Simulation summary

Within GGA-PBEsol, PbFCl-type barium hydride chloride is found to have a conduction-band effective mass of 0.53 m_0.
Within r²SCAN+rVV10, an isolated sheet of ThNAt (space group P4/nmm) (2 layers) is found to have a conduction-band effective mass of 0.55 m_0.
Within LAK, ordered In0.2Al0.8P0.8As0.2 (space group R3m) is found to have a conduction-band effective mass of 0.36 m_0.
ScTlGeBr6 (space group P312) was studied in GGA-PBEsol (remark: doubtful), where its conduction-band effective mass equals 2.63 m_0.
NaSnF2Cl (space group P21/m) was studied in GGA-PBEsol (remark: doubtful), where its conduction-band effective mass equals 0.80 m_0.
ordered In0.2Ga0.8As0.8Sb0.2 (space group Cm) was studied in r²SCAN, where its conduction-band effective mass equals 0.03 m_0.
Within LDA, a sheet of In2S3 (space group Pbam) (1 layer) (remark: doubtful) is found to have a conduction-band effective mass of 0.32 m_0.
Within GGA-PBEsol, CaYPS (space group R3m) (remark: doubtful) is found to have a conduction-band effective mass of 0.27 m_0.
An isolated sheet of HgTeCl (space group P-1) (2 layers) was studied in rVV10, where its conduction-band effective mass equals 0.19 m_0.
Within r²SCAN, CdIn2SnP4 (space group I-42m) is found to have a conduction-band effective mass of 0.07 m_0.
Within HSE, ordered Mg0.25Cd0.25Zn0.5Te (space group P3m1) is found to have a conduction-band effective mass of 0.13 m_0.
RbAlO2 (space group I-42d) was studied in GGA-PBEsol, where its conduction-band effective mass equals 0.37 m_0.